RuO(CH$_{2}$CHCHCH$_{2}$) on the (0001) surface of ruthenium
functional: r2SCAN+rVV10//rev-vdW-DF2
remark: the same calculation in rev-vdW-DF2 missed its lab check
formation energy referenced to solid Ru and gas-phase CH$_{4}$, H$_{2}$O and H$_{2}$: 3.60 eV